First-principles data

Within HSE06 on r2SCAN geometries, La interstitial in a-WO<sub>3</sub> (E<sub>F</sub> = E<sub>g</sub>/2 above the VBM) (remark: not checked against measurements; a learned potential made the glass) is found to have an equilibrium charge state of 3 e.